Relaxed structures from a DFT study of these cases:
- a 2-atom Ag cluster on α-cristobalite SiO2(101) with 2.4 OSiMe3 and 2.4 OH per nm²
- a single Ag adatom on α-cristobalite SiO2(101) with 2.4 OSiMe3 and 2.4 OH per nm²
- a 3-atom Ag cluster on α-cristobalite SiO2(101) with 2.4 OSiMe3 and 2.4 OH per nm²
- a 4-atom Ag cluster on α-cristobalite SiO2(101) with 2.4 OSiMe3 and 2.4 OH per nm²
- a 5-atom Ag cluster on α-cristobalite SiO2(101) with 2.4 OSiMe3 and 2.4 OH per nm²
- a 6-atom Ag cluster on α-cristobalite SiO2(101) with 2.4 OSiMe3 and 2.4 OH per nm²

They can include metastable forms and reference structures, such as a clean host or a free molecule. Learned potentials proposed many of the starting structures, and made any amorphous part.

A slab (AgC12H48O64Si36, net moment 1 μB), relaxed in r2SCAN+rVV10 with the first 40 atoms held:
161
Lattice="12.8567 0 0 -2.0524 12.6918 0 0 0 30.6" pbc="T T F"
H 7.08 2.814 2
H 3.353 5.987 2
H -0.375 9.16 2
H 8.755 12.333 2
H 1.73 0.184 2.474
H 10.859 3.357 2.474
H 7.132 6.53 2.474
H 3.405 9.703 2.474
O 5.86 1.102 3.332
O 2.133 4.275 3.332
O 11.262 7.448 3.332
O 7.535 10.621 3.332
Si 6.589 2.542 3.355
Si 2.862 5.715 3.355
Si -0.866 8.888 3.355
Si 8.264 12.061 3.355
Si 2.254 0.294 3.843
O 9.266 0.518 3.774
Si 11.383 3.467 3.843
O 5.539 3.691 3.774
Si 7.656 6.64 3.843
O 1.812 6.864 3.774
Si 3.929 9.813 3.843
O 10.942 10.037 3.774
O 0 2.816 3.898
O 9.129 5.989 3.898
O 5.402 9.162 3.898
O 1.675 12.335 3.898
Si 5.232 0.017 4.345
O 2.383 1.84 4.29
Si 1.505 3.19 4.345
O 11.512 5.013 4.29
Si 10.634 6.363 4.345
O 7.785 8.186 4.29
Si 6.907 9.536 4.345
O 4.058 11.358 4.29
O 7.806 2.577 4.414
O 4.078 5.75 4.414
O 0.351 8.923 4.414
O 9.48 12.096 4.414
Si 9.103 1.722 4.835
Si 5.376 4.891 4.849
Si 1.649 8.068 4.84
O 10.411 2.67 4.868
O 6.681 5.845 4.867
O 2.957 9.016 4.866
Si 10.778 11.235 4.853
O -0.775 12.192 4.867
O 5.28 0.634 5.837
O 1.522 3.808 5.848
O 10.674 7.002 5.828
O 6.938 10.154 5.845
O 8.877 1.12 6.309
O 5.184 4.294 6.337
O 1.433 7.481 6.324
O 10.591 10.635 6.343
O 9.612 5.081 7.235
Si 4.844 0.2 7.329
O 0.491 1.905 7.306
Si 10.253 6.564 7.323
O 5.883 8.237 7.269
Si 6.514 9.723 7.344
O 2.123 11.42 7.258
Si 1.128 3.391 7.36
O 11.098 0.575 7.636
Si 9.6 1.164 7.746
O 7.381 3.765 7.735
O 3.643 6.93 7.665
Si 5.87 4.328 7.801
Si 2.148 7.526 7.769
O -0.1 10.098 7.793
Si -1.609 10.665 7.822
O 3.74 1.238 7.881
O 9.146 7.585 7.902
O 5.404 10.736 7.94
O 0.026 4.394 7.988
O 6.121 0.251 8.313
Si 12.551 0.884 8.271
O 9.704 2.676 8.317
O 2.422 3.45 8.321
Si 8.88 4.065 8.264
O 11.544 6.619 8.286
Si 5.11 7.229 8.274
O 7.78 9.776 8.34
Si 1.401 10.42 8.312
O 5.93 5.841 8.383
O 2.232 9.032 8.357
O -1.541 12.188 8.387
O 8.736 0.251 8.743
O 5.005 3.398 8.793
O 1.29 6.604 8.766
O 10.353 9.764 8.816
Si 3.642 2.527 8.853
Si -0.079 5.752 8.869
Si 9.004 8.869 8.882
Si 5.322 12.075 8.852
O 12.448 1.447 9.795
O 8.919 4.649 9.775
O 5.046 7.825 9.782
O 1.446 11.023 9.816
H 4.655 8.694 9.917
H 12.063 2.315 9.955
H 8.418 5.444 9.979
H 1.001 11.856 10.01
O 3.381 2.013 10.351
O -0.306 5.422 10.426
O 8.734 8.362 10.373
O 5.147 11.7 10.403
H 0.021 8.526 10.476
H 7.685 2.16 10.69
H 11.18 8.216 10.846
H 5.994 1.732 10.962
H 3.9 4.95 11.231
C -0.664 8.154 11.243
H 9.897 0.335 11.263
H 6.396 9.878 11.333
C 6.995 1.687 11.395
H 0.919 3.618 11.407
H 6.87 6.059 11.362
Ag -1.804 11.974 11.414
H 2.26 6.817 11.529
H 5.252 3.958 11.773
Si -0.171 6.435 11.754
Si 5.462 12.626 11.762
Si 3.171 2.655 11.875
Si 8.093 8.142 11.886
C 4.206 4.204 11.967
H 0.832 1.98 12.076
C 1.356 2.941 12.142
H 8.462 5.646 12.051
C 7.63 6.349 12.097
H -0.595 8.846 12.086
C 6.55 9.15 12.128
C 7.293 12.638 12.124
H 5.669 8.508 12.166
H 7.001 2.294 12.304
C 1.591 6.525 12.342
H 7.699 11.656 12.367
H 10.558 5.619 12.722
H 1.951 5.588 12.761
H 3.42 11.76 12.822
H 3.27 0.427 12.922
H 9.552 0.609 12.969
H 4.148 4.671 12.953
H 9.688 9.698 12.955
H 4.814 1.267 13.124
C 3.734 1.398 13.119
H 1.173 3.349 13.139
C 11.596 5.671 13.053
H 7.163 6.231 13.079
H 1.667 7.291 13.119
C 9.356 8.671 13.144
H 6.614 9.694 13.072
C 4.463 11.862 13.13
H 10.239 8.036 13.156
H 11.928 4.65 13.255
H 4.83 10.866 13.374
H 11.627 6.226 13.993
H 4.489 12.464 14.04
H 3.428 1.706 14.122
H 8.908 8.643 14.142

A slab (AgC12H48O64Si36, net moment 1 μB), relaxed in r2SCAN+rVV10 with the first 40 atoms held:
161
Lattice="12.8567 0 0 -2.0524 12.6918 0 0 0 30.6" pbc="T T F"
H 7.08 2.814 2
H 3.353 5.987 2
H -0.375 9.16 2
H 8.755 12.333 2
H 1.73 0.184 2.474
H 10.859 3.357 2.474
H 7.132 6.53 2.474
H 3.405 9.703 2.474
O 5.86 1.102 3.332
O 2.133 4.275 3.332
O 11.262 7.448 3.332
O 7.535 10.621 3.332
Si 6.589 2.542 3.355
Si 2.862 5.715 3.355
Si -0.866 8.888 3.355
Si 8.264 12.061 3.355
Si 2.254 0.294 3.843
O 9.266 0.518 3.774
Si 11.383 3.467 3.843
O 5.539 3.691 3.774
Si 7.656 6.64 3.843
O 1.812 6.864 3.774
Si 3.929 9.813 3.843
O 10.942 10.037 3.774
O 0 2.816 3.898
O 9.129 5.989 3.898
O 5.402 9.162 3.898
O 1.675 12.335 3.898
Si 5.232 0.017 4.345
O 2.383 1.84 4.29
Si 1.505 3.19 4.345
O 11.512 5.013 4.29
Si 10.634 6.363 4.345
O 7.785 8.186 4.29
Si 6.907 9.536 4.345
O 4.058 11.358 4.29
O 7.806 2.577 4.414
O 4.078 5.75 4.414
O 0.351 8.923 4.414
O 9.48 12.096 4.414
Si 9.103 1.722 4.835
Si 5.376 4.891 4.848
Si 1.649 8.068 4.839
O 10.411 2.67 4.867
O 6.681 5.845 4.867
O 2.957 9.016 4.866
Si 10.778 11.235 4.853
O -0.775 12.192 4.867
O 5.281 0.633 5.837
O 1.518 3.807 5.849
O 10.674 7.002 5.828
O 6.94 10.154 5.844
O 8.879 1.121 6.31
O 5.183 4.293 6.335
O 1.431 7.48 6.322
O 10.594 10.635 6.343
O 9.628 5.071 7.236
Si 4.851 0.192 7.33
O 0.502 1.898 7.309
Si 10.263 6.557 7.324
O 5.897 8.226 7.264
Si 6.522 9.714 7.342
O 2.134 11.411 7.254
Si 1.136 3.385 7.363
O 11.103 0.579 7.635
O 3.651 6.931 7.647
Si 9.603 1.161 7.748
O 7.387 3.768 7.719
Si 5.874 4.323 7.797
Si 2.155 7.52 7.763
O -0.094 10.099 7.789
Si -1.605 10.662 7.822
O 3.746 1.224 7.891
O 9.153 7.57 7.911
O 5.409 10.723 7.941
O 0.033 4.38 8.006
O 6.131 0.241 8.31
Si 12.556 0.882 8.273
O 9.698 2.669 8.328
O 2.437 3.444 8.316
Si 8.882 4.063 8.262
O 11.559 6.613 8.279
Si 5.114 7.224 8.267
O 7.791 9.769 8.335
Si 1.408 10.416 8.309
O 5.929 5.834 8.384
O 2.234 9.025 8.356
O -1.542 12.182 8.392
O 8.745 0.236 8.741
O 5.019 3.385 8.788
O 1.305 6.591 8.76
O 10.361 9.754 8.813
Si 3.653 2.52 8.854
Si -0.069 5.748 8.873
Si 9.012 8.862 8.883
Si 5.329 12.062 8.851
O 12.454 1.446 9.797
O 8.909 4.653 9.771
O 5.039 7.825 9.772
O 1.455 11.02 9.813
H 4.648 8.695 9.902
H 12.073 2.316 9.956
H 8.433 5.467 9.958
H 1 11.846 10.011
O 3.391 2.017 10.355
O -0.298 5.441 10.434
O 8.736 8.36 10.374
H 0.022 8.541 10.417
O 5.152 11.684 10.401
H 7.71 2.134 10.699
H 11.197 8.238 10.852
H 6.013 1.725 10.965
H 3.942 4.958 11.213
C -0.635 8.184 11.215
H 9.906 0.274 11.29
C 7.012 1.668 11.401
H 0.948 3.649 11.4
H 2.303 6.831 11.449
H 6.389 9.856 11.371
Ag -1.736 12.004 11.417
H 6.946 6.03 11.467
Si -0.127 6.474 11.743
H 5.287 3.954 11.753
Si 5.459 12.602 11.766
Si 3.194 2.673 11.875
Si 8.128 8.154 11.902
C 4.244 4.212 11.952
H -0.536 8.893 12.042
H 0.85 2.022 12.091
C 1.382 2.978 12.142
H 8.583 5.673 12.066
H 5.688 8.432 12.133
C 6.547 9.103 12.144
C 7.287 12.594 12.148
C 7.734 6.351 12.157
H 7.022 2.274 12.311
C 1.65 6.568 12.285
H 7.676 11.609 12.407
H 2.012 5.64 12.721
H 10.624 5.694 12.791
H 3.396 11.761 12.805
H 3.269 0.456 12.946
H 4.197 4.685 12.936
H 9.702 9.784 12.893
H 9.545 0.571 12.989
H 1.75 7.355 13.038
H 4.827 1.277 13.128
C 3.748 1.422 13.128
H 1.204 3.402 13.134
C 11.673 5.746 13.088
C 9.391 8.759 13.127
H 6.571 9.612 13.109
C 4.439 11.834 13.117
H 7.326 6.227 13.165
H 10.287 8.143 13.153
H 12.003 4.729 13.309
H 4.787 10.825 13.339
H 11.736 6.328 14.011
H 4.477 12.415 14.041
H 3.454 1.747 14.13
H 8.955 8.764 14.129

A slab (AgC12H48O64Si36, net moment 1 μB), relaxed in PBEsol with the first 40 atoms held:
161
Lattice="12.8567 0 0 -2.0524 12.6918 0 0 0 30.6" pbc="T T F"
H 7.08 2.814 2
H 3.353 5.987 2
H -0.375 9.16 2
H 8.755 12.333 2
H 1.73 0.184 2.474
H 10.859 3.357 2.474
H 7.132 6.53 2.474
H 3.405 9.703 2.474
O 5.86 1.102 3.332
O 2.133 4.275 3.332
O 11.262 7.448 3.332
O 7.535 10.621 3.332
Si 6.589 2.542 3.355
Si 2.862 5.715 3.355
Si -0.866 8.888 3.355
Si 8.264 12.061 3.355
Si 2.254 0.294 3.843
O 9.266 0.518 3.774
Si 11.383 3.467 3.843
O 5.539 3.691 3.774
Si 7.656 6.64 3.843
O 1.812 6.864 3.774
Si 3.929 9.813 3.843
O 10.942 10.037 3.774
O 0 2.816 3.898
O 9.129 5.989 3.898
O 5.402 9.162 3.898
O 1.675 12.335 3.898
Si 5.232 0.017 4.345
O 2.383 1.84 4.29
Si 1.505 3.19 4.345
O 11.512 5.013 4.29
Si 10.634 6.363 4.345
O 7.785 8.186 4.29
Si 6.907 9.536 4.345
O 4.058 11.358 4.29
O 7.806 2.577 4.414
O 4.078 5.75 4.414
O 0.351 8.923 4.414
O 9.48 12.096 4.414
Si 9.106 1.721 4.848
Si 1.65 8.068 4.848
O 10.418 2.671 4.883
Si 5.379 4.89 4.861
O 6.688 5.846 4.881
O 2.963 9.017 4.882
Si 10.78 11.234 4.863
O -0.769 12.193 4.883
O 10.689 6.989 5.843
O 5.283 0.622 5.854
O 1.509 3.8 5.863
O 6.953 10.153 5.854
O 8.876 1.13 6.336
O 1.411 7.483 6.335
O 5.18 4.301 6.359
O 10.582 10.638 6.36
O 9.645 5.052 7.267
Si 10.277 6.545 7.345
O 5.898 8.219 7.267
O 2.123 11.416 7.291
Si 4.855 0.195 7.362
O 0.508 1.894 7.359
Si 1.141 3.388 7.391
Si 6.531 9.707 7.358
O 3.646 6.921 7.629
O 11.101 0.581 7.667
O 7.387 3.778 7.747
Si 9.595 1.166 7.784
Si 5.872 4.342 7.83
Si 2.153 7.528 7.773
O -0.1 10.083 7.8
Si -1.612 10.657 7.844
O 3.76 1.244 7.928
O 9.15 7.556 7.92
O 0.034 4.382 8.05
O 5.412 10.717 7.96
Si 12.554 0.876 8.321
O 2.448 3.466 8.341
Si 8.879 4.072 8.314
O 11.56 6.617 8.33
Si 5.097 7.237 8.284
Si 1.396 10.414 8.346
O 6.135 0.235 8.356
O 9.688 2.667 8.397
O 5.924 5.852 8.432
O 2.252 9.033 8.379
O 7.793 9.756 8.371
O -1.539 12.173 8.439
O 8.75 0.233 8.791
O 5.029 3.407 8.846
O 1.317 6.604 8.795
O 10.368 9.74 8.849
Si 3.659 2.538 8.902
Si -0.057 5.754 8.925
Si 9.018 8.839 8.912
Si 5.336 12.046 8.895
O 8.894 4.665 9.828
O 4.975 7.861 9.783
O 12.441 1.428 9.86
H 4.598 8.755 9.861
O 1.421 10.995 9.864
H 12.05 2.307 10.011
H 8.508 5.545 9.981
H 0.802 11.709 10.103
O 3.383 2.048 10.41
O 8.761 8.306 10.404
O 5.167 11.63 10.446
O -0.263 5.455 10.502
H 0.21 8.589 10.506
H 7.705 2.088 10.897
H 11.359 8.294 10.915
H 5.999 1.643 11.149
C -0.468 8.224 11.294
H 9.937 0.146 11.387
H 2.458 6.764 11.372
H 0.967 3.668 11.539
C 7.01 1.574 11.58
H 4.116 4.836 11.608
H 6.434 9.82 11.627
Ag -1.768 12.328 11.652
Si 0.022 6.502 11.8
H 7.273 5.908 11.894
Si 5.473 12.496 11.857
Si 3.178 2.552 11.991
H 5.807 8.195 11.966
Si 8.275 8.175 11.995
H -0.37 8.924 12.14
H 0.799 2.003 12.178
H 5.363 3.691 12.159
H 9.032 5.768 12.156
C 1.83 6.526 12.245
C 6.589 8.919 12.237
C 7.3 12.475 12.249
C 1.379 2.947 12.262
C 4.315 4 12.296
C 8.139 6.36 12.405
H 7.018 2.128 12.533
H 7.675 11.478 12.524
H 2.172 5.572 12.67
H 9.804 10.026 12.678
H 2.965 0.245 12.842
H 3.427 11.53 12.872
H 4.649 0.82 13.039
H 2 7.312 13
H 9.554 0.462 13.095
C 3.593 1.118 13.1
H 10.811 5.89 13.069
C 9.524 9.033 13.08
C 11.896 5.841 13.238
H 10.451 8.453 13.189
C 4.474 11.659 13.188
H 1.22 3.34 13.28
H 4.202 4.38 13.326
H 6.464 9.191 13.297
H -0.696 4.79 13.434
H 4.882 10.661 13.407
H 7.959 6.25 13.487
H 3.372 1.38 14.148
H -0.733 6.421 14.147
H 9.102 9.187 14.086
H 4.483 12.244 14.121

A slab (AgC12H48O64Si36, net moment 1 μB), relaxed in rev-vdW-DF2 with the first 40 atoms held:
161
Lattice="12.8567 0 0 -2.0524 12.6918 0 0 0 30.6" pbc="T T F"
H 7.08 2.814 2
H 3.353 5.987 2
H -0.375 9.16 2
H 8.755 12.333 2
H 1.73 0.184 2.474
H 10.859 3.357 2.474
H 7.132 6.53 2.474
H 3.405 9.703 2.474
O 5.86 1.102 3.332
O 2.133 4.275 3.332
O 11.262 7.448 3.332
O 7.535 10.621 3.332
Si 6.589 2.542 3.355
Si 2.862 5.715 3.355
Si -0.866 8.888 3.355
Si 8.264 12.061 3.355
Si 2.254 0.294 3.843
O 9.266 0.518 3.774
Si 11.383 3.467 3.843
O 5.539 3.691 3.774
Si 7.656 6.64 3.843
O 1.812 6.864 3.774
Si 3.929 9.813 3.843
O 10.942 10.037 3.774
O 0 2.816 3.898
O 9.129 5.989 3.898
O 5.402 9.162 3.898
O 1.675 12.335 3.898
Si 5.232 0.017 4.345
O 2.383 1.84 4.29
Si 1.505 3.19 4.345
O 11.512 5.013 4.29
Si 10.634 6.363 4.345
O 7.785 8.186 4.29
Si 6.907 9.536 4.345
O 4.058 11.358 4.29
O 7.806 2.577 4.414
O 4.078 5.75 4.414
O 0.351 8.923 4.414
O 9.48 12.096 4.414
Si 9.104 1.718 4.852
O 10.418 2.671 4.893
Si 5.378 4.887 4.867
O 6.689 5.846 4.892
Si 1.649 8.065 4.855
O 2.965 9.016 4.892
Si 10.779 11.23 4.872
O -0.768 12.193 4.892
O 5.281 0.637 5.85
O 10.679 7.008 5.839
O 1.517 3.813 5.861
O 6.941 10.158 5.858
O 8.865 1.105 6.331
O 1.408 7.466 6.341
O 5.177 4.279 6.36
O 10.586 10.618 6.368
O 9.595 5.079 7.248
Si 4.819 0.209 7.347
O 0.465 1.904 7.324
Si 10.235 6.574 7.339
O 5.858 8.234 7.279
O 2.093 11.422 7.27
Si 1.103 3.399 7.381
Si 6.49 9.729 7.362
O 11.092 0.525 7.671
O 3.634 6.876 7.662
Si 9.597 1.147 7.777
O 7.38 3.725 7.771
Si 5.869 4.316 7.834
Si 2.144 7.508 7.786
O -0.106 10.048 7.843
O 3.702 1.256 7.886
O 9.106 7.598 7.901
Si -1.614 10.652 7.86
O 5.362 10.75 7.942
O -0.016 4.407 8.006
Si 12.548 0.871 8.313
O 9.733 2.668 8.347
Si 8.885 4.055 8.298
O 11.511 6.644 8.338
Si 5.095 7.214 8.295
Si 1.404 10.406 8.346
O 6.084 0.269 8.365
O 2.389 3.473 8.371
O 5.954 5.839 8.414
O 2.27 9.025 8.372
O 7.741 9.791 8.396
O -1.511 12.183 8.422
O 8.715 0.257 8.795
O 4.99 3.405 8.845
O 1.277 6.612 8.811
Si 3.615 2.533 8.892
Si -0.105 5.761 8.914
Si 8.972 8.866 8.921
O 10.329 9.768 8.869
Si 5.291 12.075 8.892
O 12.435 1.446 9.844
O 8.932 4.637 9.821
O 4.988 7.813 9.81
H 4.55 8.674 9.925
O 1.469 11.001 9.865
H 11.999 2.305 9.986
H 8.458 5.464 10.012
H 0.988 11.822 10.071
O 3.363 1.999 10.396
O 8.708 8.316 10.411
O -0.32 5.432 10.484
H 0.065 8.572 10.532
O 5.122 11.675 10.45
H 7.766 2.161 10.825
H 11.21 8.257 10.89
H 6.047 1.751 11.018
H 9.924 0.201 11.31
H 3.956 4.938 11.335
C -0.631 8.195 11.297
H 6.323 9.809 11.437
C 7.036 1.675 11.491
H 0.917 3.646 11.466
H 2.316 6.79 11.499
H 6.958 5.948 11.563
Ag -1.707 12.013 11.714
Si -0.133 6.469 11.809
Si 5.464 12.588 11.829
Si 3.165 2.637 11.939
H 5.292 3.904 11.883
Si 8.1 8.121 11.958
C 4.24 4.166 12.066
H 0.8 2.007 12.157
C 1.349 2.963 12.21
H 8.622 5.641 12.155
C 7.75 6.304 12.244
H 5.64 8.339 12.159
H -0.564 8.886 12.152
C 6.489 9.035 12.197
C 7.304 12.547 12.189
C 1.655 6.562 12.349
H 7.017 2.255 12.427
H 7.672 11.549 12.462
H 2.011 5.643 12.828
H 3.227 0.369 12.935
H 10.611 5.676 12.869
H 9.655 9.81 12.923
H 3.407 11.698 12.891
H 9.589 0.538 13.023
H 4.172 4.616 13.068
H 1.76 7.384 13.077
H 4.779 1.203 13.202
C 3.693 1.339 13.17
H 1.182 3.387 13.213
C 11.668 5.731 13.164
H 10.264 8.17 13.236
C 9.353 8.779 13.181
H 6.494 9.519 13.185
C 4.454 11.821 13.202
H 7.354 6.189 13.267
H 12.004 4.708 13.391
H 4.84 10.829 13.469
H 11.735 6.322 14.09
H 4.471 12.445 14.108
H 3.357 1.626 14.179
H 8.901 8.805 14.186

A slab (Ag2C12H48O64Si36), relaxed in r2SCAN+rVV10 with the first 40 atoms held:
162
Lattice="12.8567 0 0 -2.0524 12.6918 0 0 0 30.6" pbc="T T F"
H 7.08 2.814 2
H 3.353 5.987 2
H -0.375 9.16 2
H 8.755 12.333 2
H 1.73 0.184 2.474
H 10.859 3.357 2.474
H 7.132 6.53 2.474
H 3.405 9.703 2.474
O 5.86 1.102 3.332
O 2.133 4.275 3.332
O 11.262 7.448 3.332
O 7.535 10.621 3.332
Si 6.589 2.542 3.355
Si 2.862 5.715 3.355
Si -0.866 8.888 3.355
Si 8.264 12.061 3.355
Si 2.254 0.294 3.843
O 9.266 0.518 3.774
Si 11.383 3.467 3.843
O 5.539 3.691 3.774
Si 7.656 6.64 3.843
O 1.812 6.864 3.774
Si 3.929 9.813 3.843
O 10.942 10.037 3.774
O 0 2.816 3.898
O 9.129 5.989 3.898
O 5.402 9.162 3.898
O 1.675 12.335 3.898
Si 5.232 0.017 4.345
O 2.383 1.84 4.29
Si 1.505 3.19 4.345
O 11.512 5.013 4.29
Si 10.634 6.363 4.345
O 7.785 8.186 4.29
Si 6.907 9.536 4.345
O 4.058 11.358 4.29
O 7.806 2.577 4.414
O 4.078 5.75 4.414
O 0.351 8.923 4.414
O 9.48 12.096 4.414
Si 9.103 1.724 4.834
Si 5.376 4.892 4.846
Si 1.649 8.068 4.839
O 10.412 2.67 4.867
O 6.682 5.845 4.866
O 2.957 9.015 4.866
Si 10.781 11.233 4.854
O -0.777 12.195 4.867
O 5.254 0.626 5.842
O 1.534 3.816 5.843
O 10.674 7.001 5.83
O 6.933 10.162 5.84
O 8.88 1.129 6.312
O 5.179 4.296 6.332
O 1.425 7.467 6.315
O 10.619 10.625 6.345
O 9.622 5.07 7.229
O 5.874 8.233 7.247
Si 4.838 0.194 7.345
O 0.514 1.898 7.283
Si 10.259 6.555 7.324
Si 6.503 9.719 7.334
O 2.144 11.403 7.283
Si 1.148 3.387 7.351
O 11.102 0.609 7.644
O 3.645 6.907 7.642
O 7.384 3.771 7.713
Si 9.594 1.174 7.753
Si 5.873 4.331 7.791
Si 2.152 7.507 7.754
Si -1.603 10.653 7.836
O 3.745 1.234 7.919
O 9.154 7.571 7.917
O -0.094 10.09 7.866
O 5.396 10.729 7.94
O 0.026 4.368 7.979
Si 12.568 0.886 8.241
O 6.142 0.265 8.294
O 9.683 2.678 8.344
O 2.43 3.445 8.321
Si 8.872 4.074 8.264
O 11.552 6.595 8.285
Si 5.106 7.225 8.255
O 2.24 9.01 8.339
O 7.776 9.768 8.319
Si 1.423 10.414 8.349
O 5.936 5.844 8.373
O -1.553 12.183 8.381
O 8.751 0.229 8.737
O 5.019 3.399 8.783
O 1.298 6.579 8.752
O 10.338 9.763 8.819
Si 5.323 12.072 8.845
Si 3.655 2.534 8.873
Si -0.069 5.727 8.859
Si 8.992 8.866 8.88
O 12.516 1.445 9.786
O 8.893 4.681 9.767
O 5.029 7.832 9.758
O 1.548 11.108 9.795
H 8.403 5.49 9.944
H 4.634 8.701 9.879
H 12.21 2.338 9.98
H -0.168 8.438 10.307
O 3.4 2.109 10.399
O -0.279 5.373 10.416
O 8.689 8.373 10.369
O 5.141 11.703 10.396
H 0.847 11.147 10.47
H 7.745 2.117 10.58
H 11.037 8.068 10.796
H 6.036 1.803 10.896
H 3.866 5.139 10.977
C -0.786 8.079 11.136
Ag -1.222 12.648 11.219
H 9.884 0.249 11.324
C 7.04 1.719 11.315
H 6.347 9.888 11.371
H 0.957 3.672 11.476
H 5.292 4.234 11.486
H 6.92 6.061 11.473
H 2.211 6.991 11.456
C 4.256 4.466 11.745
Si -0.183 6.426 11.717
Si 5.422 12.65 11.747
Si 3.292 2.876 11.874
Si 8.089 8.187 11.904
H -0.713 8.834 11.927
H 8.559 5.714 12.07
H 5.649 8.454 12.116
C 6.504 9.132 12.14
H 7.099 2.369 12.193
C 7.704 6.384 12.165
C 7.237 12.615 12.183
C 1.485 3.114 12.25
C 1.574 6.667 12.282
H 1.01 2.13 12.362
H 7.6 11.633 12.488
H 4.263 5.013 12.691
H 10.602 5.545 12.734
H 2.02 5.781 12.728
H 3.298 11.921 12.739
H 9.719 9.798 12.856
Ag -0.107 11.103 12.891
H 9.489 0.62 13.001
H 1.587 7.463 13.034
C 11.636 5.667 13.059
C 9.362 8.797 13.117
H 6.511 9.634 13.109
C 4.339 11.928 13.073
H 3.533 0.809 13.184
H 5.07 1.692 13.16
C 3.989 1.803 13.216
H 1.352 3.635 13.202
H 7.298 6.253 13.173
H 10.231 8.142 13.172
H 12.019 4.678 13.322
H 4.628 10.896 13.28
H 11.638 6.278 13.965
H 4.391 12.491 14.007
H 8.918 8.848 14.115
H 3.746 2.245 14.187

A slab (Ag2C12H48O64Si36), relaxed in r2SCAN+rVV10 with the first 40 atoms held:
162
Lattice="12.8567 0 0 -2.0524 12.6918 0 0 0 30.6" pbc="T T F"
H 7.08 2.814 2
H 3.353 5.987 2
H -0.375 9.16 2
H 8.755 12.333 2
H 1.73 0.184 2.474
H 10.859 3.357 2.474
H 7.132 6.53 2.474
H 3.405 9.703 2.474
O 5.86 1.102 3.332
O 2.133 4.275 3.332
O 11.262 7.448 3.332
O 7.535 10.621 3.332
Si 6.589 2.542 3.355
Si 2.862 5.715 3.355
Si -0.866 8.888 3.355
Si 8.264 12.061 3.355
Si 2.254 0.294 3.843
O 9.266 0.518 3.774
Si 11.383 3.467 3.843
O 5.539 3.691 3.774
Si 7.656 6.64 3.843
O 1.812 6.864 3.774
Si 3.929 9.813 3.843
O 10.942 10.037 3.774
O 0 2.816 3.898
O 9.129 5.989 3.898
O 5.402 9.162 3.898
O 1.675 12.335 3.898
Si 5.232 0.017 4.345
O 2.383 1.84 4.29
Si 1.505 3.19 4.345
O 11.512 5.013 4.29
Si 10.634 6.363 4.345
O 7.785 8.186 4.29
Si 6.907 9.536 4.345
O 4.058 11.358 4.29
O 7.806 2.577 4.414
O 4.078 5.75 4.414
O 0.351 8.923 4.414
O 9.48 12.096 4.414
Si 9.104 1.726 4.829
Si 5.374 4.89 4.849
Si 1.651 8.066 4.848
O 10.412 2.671 4.867
O 6.681 5.841 4.866
O 2.955 9.019 4.866
Si 10.776 11.237 4.855
O -0.772 12.187 4.866
O 5.306 0.643 5.828
O 1.567 3.806 5.838
O 10.68 6.983 5.839
O 6.906 10.142 5.858
O 8.862 1.139 6.303
O 5.153 4.285 6.33
O 1.452 7.479 6.337
O 10.55 10.671 6.352
O 0.349 1.952 7.224
O 9.41 5.149 7.193
O 1.96 11.502 7.179
Si 4.737 0.254 7.28
Si 1.037 3.415 7.309
Si 10.138 6.592 7.308
O 5.721 8.292 7.26
Si 6.409 9.753 7.353
O 10.999 0.595 7.747
O 3.657 1.365 7.723
Si 9.524 1.235 7.764
O 7.261 3.738 7.84
Si 5.771 4.363 7.822
O -0.059 4.5 7.78
Si 2.044 7.58 7.839
O 9.069 7.692 7.804
O 3.528 6.957 7.908
O -0.215 10.143 7.864
Si -1.713 10.741 7.856
O 5.333 10.835 7.912
Si 12.479 0.965 8.286
O 9.643 2.759 8.297
Si 8.772 4.121 8.272
O 5.879 5.893 8.327
Si 5.048 7.289 8.345
O 2.122 9.121 8.331
Si 1.299 10.504 8.277
O 5.93 0.256 8.368
O 2.238 3.447 8.39
O 11.348 6.576 8.377
O 7.637 9.779 8.404
O -1.616 12.267 8.401
O 8.568 0.387 8.735
Si 3.52 2.554 8.812
O 4.833 3.5 8.817
Si -0.203 5.732 8.818
O 1.084 6.709 8.796
O 10.219 9.857 8.838
Si 5.202 12.152 8.838
Si 8.913 8.9 8.872
O 12.45 1.643 9.758
H 12.184 2.565 9.841
O 8.871 4.741 9.768
O 5.21 7.96 9.798
O 1.414 11.201 9.751
H 1.146 12.124 9.847
H 8.345 5.521 9.972
O 3.306 1.855 10.24
O -0.361 5.119 10.302
O 8.726 8.288 10.343
H 4.455 8.122 10.415
O 5.076 11.851 10.435
H 7.8 2.326 10.508
H 0.044 8.071 10.935
H 8.001 11.901 10.91
H 6.554 6.191 10.968
H 11.139 7.883 10.98
H 10.104 0.959 11.053
H 6.203 1.909 11.119
H 6.299 9.8 11.147
Ag 3.401 10.208 11.183
C 7.27 1.868 11.344
C 9.713 0.051 11.516
C -0.792 7.666 11.517
Si 7.848 0.121 11.64
H 0.847 2.928 11.805
H 3.749 4.387 11.834
Si -0.518 5.848 11.793
Si 7.959 8.088 11.805
Si 3.137 1.995 11.887
C 7.133 6.414 11.867
H 0.811 1.184 12.004
H 10.039 5.002 12.104
H 7.833 5.598 12.063
H 1.935 5.804 12.08
Ag 2.682 7.949 12.108
C 6.759 9.47 12.077
H 4.832 0.213 12.159
H 7.456 2.49 12.224
C 1.332 2.092 12.311
H 5.129 3.421 12.335
C 4.048 3.525 12.438
H 1.155 12.256 12.366
H -0.811 8.213 12.462
H 7.27 10.315 12.541
H 8.121 12.649 12.503
C 3.849 0.423 12.586
H 11.245 3.86 12.692
C 10.978 4.921 12.654
H 6.415 6.423 12.693
H 5.95 9.155 12.741
C 1.076 5.652 12.751
H 9.78 9.112 13.139
H 1.206 4.671 13.209
H 9.903 7.349 13.201
C 9.205 8.184 13.185
H 4.512 11.309 13.174
C 5.17 12.179 13.285
H 1.198 2.217 13.39
H 3.829 3.765 13.481
H 1.121 6.398 13.553
H 3.965 0.472 13.672
H 10.82 5.259 13.68
H 6.658 0.26 13.81
H 5.997 11.872 13.928
H 8.659 8.181 14.133
